1. [CrO$_3$(C$_2$H$_5$NO$_2$)](aq), tetrahedral, singlet, ligand bound by 1 carboxyl O, protonated at amine N; ligand, in any protonation state: glycinate: B3LYP-D4/C-PCM with 12 explicit outer waters mean bond length from Cr to the ligand's carboxyl O 1.854 Å, mean bond length from Cr to oxo 1.595 Å, number of hydrogen bonds donated to the outer waters 2, number of hydrogen bonds accepted from the outer waters 4